Calculated properties

Crystal; Space group; Theory; Volume [Å³/atom]
BrOPSb₂; P4/nmm, #129; DFT-PBEsol; 21.7